DFT results

formula	space group	functional	field gradient Vzz (At) [×10²¹ V/m²]	field gradient's asymmetry (At)
At₂GeY₂	R3̄m, no. 166	r2SCAN+rVV10	10.3	0.00